DFT results

We ran r2SCAN+rVV10 shifted to the HSE06 gap on CaRb₂BrCl₃ in #71 and found that its direct-transition absorption onset at α = 1 × 10⁴ cm⁻¹ is 6.19 eV, its calculated excess of the optical onset over the energy gap is 0.20 eV, its direct-transition absorption onset at α = 10 × 10⁴ cm⁻¹ is 6.99 eV, its direct optical absorption coefficient α at λ = 589 nm is 0.00 per μm and its ideal solar cell efficiency η (thickness L = 0.5 μm, direct absorption) is 0.0 %.

We ran r2SCAN+rVV10 shifted to the HSE06 gap on SmDyS2I2 in Pmm2 (remark: 4f levels left out) and found that its direct-transition absorption onset at α = 1 × 10⁴ cm⁻¹ is 3.71 eV, its calculated excess of the optical onset over the energy gap is 0.24 eV, its direct-transition absorption onset at α = 10 × 10⁴ cm⁻¹ is 3.92 eV, its direct optical absorption coefficient α at λ = 589 nm is 0.00 per μm and its ideal solar cell efficiency η (thickness L = 0.5 μm, direct absorption) is 0.5 %.

When C₂₂H₃₂NiO₄P₂S₄ in #2 is calculated with r2SCAN+rVV10 shifted to the HSE06 gap, the direct-transition absorption onset at α = 1 × 10⁴ cm⁻¹ is 4.59 eV, the calculated excess of the optical onset over the energy gap is 1.04 eV, the direct-transition absorption onset at α = 10 × 10⁴ cm⁻¹ is 4.86 eV, the direct optical absorption coefficient α at λ = 589 nm is 0.00 per μm and the ideal solar cell efficiency η (thickness L = 0.5 μm, direct absorption) is 0.0 %.

We ran r2SCAN+U shifted to the HSE06 gap on NiPtF₆ (nickel platinum fluoride) in #148 and found that its direct-transition absorption onset at α = 1 × 10⁴ cm⁻¹ is 4.58 eV, its calculated excess of the optical onset over the energy gap is 0.20 eV, its direct-transition absorption onset at α = 10 × 10⁴ cm⁻¹ is 4.81 eV, its direct optical absorption coefficient α at λ = 589 nm is 0.00 per μm and its ideal solar cell efficiency η (thickness L = 0.5 μm, direct absorption) is 0.0 %.

When K₃WOS₄H in #31 is calculated with r2SCAN+rVV10 shifted to the HSE06 gap, the direct-transition absorption onset at α = 1 × 10⁴ cm⁻¹ is 3.44 eV, the calculated excess of the optical onset over the energy gap is 0.16 eV, the direct-transition absorption onset at α = 10 × 10⁴ cm⁻¹ is 3.65 eV, the direct optical absorption coefficient α at λ = 589 nm is 0.00 per μm and the ideal solar cell efficiency η (thickness L = 0.5 μm, direct absorption) is 1.7 %.

When K2UO4 in I4/mmm is calculated with r2SCAN shifted to the HSE06 gap + spin-orbit coupling, the direct-transition absorption onset at α = 1 × 10⁴ cm⁻¹ is 3.88 eV, the calculated excess of the optical onset over the energy gap is 0.53 eV, the direct-transition absorption onset at α = 10 × 10⁴ cm⁻¹ is 4.56 eV, the direct optical absorption coefficient α at λ = 589 nm is 0.00 per μm and the ideal solar cell efficiency η (thickness L = 0.5 μm, direct absorption) is 0.2 %.

We ran r2SCAN+rVV10 shifted to the HSE06 gap on C₁₀H₄I₂ in #14 and found that its direct-transition absorption onset at α = 1 × 10⁴ cm⁻¹ is 3.39 eV, its calculated excess of the optical onset over the energy gap is 0.01 eV, its direct-transition absorption onset at α = 10 × 10⁴ cm⁻¹ is 3.43 eV, its direct optical absorption coefficient α at λ = 589 nm is 0.00 per μm and its ideal solar cell efficiency η (thickness L = 0.5 μm, direct absorption) is 1.7 %.

When RbKPdCl₄ (rubidium potassium palladium chloride) in #47 is calculated with r2SCAN+rVV10 shifted to the HSE06 gap, the direct-transition absorption onset at α = 1 × 10⁴ cm⁻¹ is 4.53 eV, the calculated excess of the optical onset over the energy gap is 1.37 eV, the direct-transition absorption onset at α = 10 × 10⁴ cm⁻¹ is 4.85 eV, the direct optical absorption coefficient α at λ = 589 nm is 0.00 per μm and the ideal solar cell efficiency η (thickness L = 0.5 μm, direct absorption) is 0.2 %.